{"formula": "MoW3Te8", "sg": "Pm", "case": "As substituting for Te (site 1 of 8), 12.5% As", "xc": "MS2", "electronic DOS in a window of about ±0.4 eV centered on the Fermi energy [states/eV per atom]": 0.321}
{"formula": "stumpflite (PtSb)", "xc": "PBE", "electronic DOS in a window of about ±0.4 eV centered on the Fermi energy [states/eV per atom]": 0.469}
{"formula": "Be4TiV", "sg": "F-43m", "case": "neutral Be vacancy, 24-atom cell", "xc": "PBEsol", "electronic DOS in a window of about ±0.4 eV centered on the Fermi energy [states/eV per atom]": 0.671, "DOS spin polarization near EF [%]": -24.28, "net magnetic moment of the simulation cell (spin only) [μ_B]": 8.997, "largest on-site spin moment [μ_B]": 1.450}
{"formula": "BiIn2P", "sg": "P4mm", "xc": "AM05", "electronic DOS in a window of about ±0.4 eV centered on the Fermi energy [states/eV per atom]": 0.299}
{"formula": "C2Nb2TaTi", "sg": "P3m1", "case": "Hf-for-Ta substitution, site fraction 1/4", "xc": "PBE", "electronic DOS in a window of about ±0.4 eV centered on the Fermi energy [states/eV per atom]": 0.635}
{"formula": "Hf2IrPtSi2", "sg": "Pmc21", "xc": "PBEsol", "electronic DOS in a window of about ±0.4 eV centered on the Fermi energy [states/eV per atom]": 0.468}
{"formula": "O8Ru3W", "sg": "R-3", "case": "F-for-O substitution (next to 3 Ru), x_F = 12.5%", "xc": "PBEsol", "electronic DOS in a window of about ±0.4 eV centered on the Fermi energy [states/eV per atom]": 0.563}
{"formula": "C4Hf6N3Zr", "sg": "R3m", "case": "B-for-C substitution (site 1 of 4), x_B = 25%", "xc": "PBEsol", "electronic DOS in a window of about ±0.4 eV centered on the Fermi energy [states/eV per atom]": 0.248}
{"formula": "WMoN2", "sg": "P3m1", "case": "neutral B interstitial, 36-atom cell", "xc": "PBE", "electronic DOS in a window of about ±0.4 eV centered on the Fermi energy [states/eV per atom]": 0.570}
{"formula": "Mo3N5W2", "sg": "P-6m2", "case": "neutral antisite W on the Mo sublattice (site 1 of 2), calculated in a cell of 40 atoms", "xc": "LAK", "electronic DOS in a window of about ±0.4 eV centered on the Fermi energy [states/eV per atom]": 0.531}
{"formula": "cubic Laves phase Pd2Sr", "xc": "r2SCAN", "electronic DOS in a window of about ±0.4 eV centered on the Fermi energy [states/eV per atom]": 0.390}
{"formula": "Al2In7Ni6", "sg": "R3", "xc": "PBE", "electronic DOS in a window of about ±0.4 eV centered on the Fermi energy [states/eV per atom]": 0.350, "ΔE_mix vs. P-3m1 Ni2In3 and P-3m1 Ni2Al3 [meV/atom]": 46.97}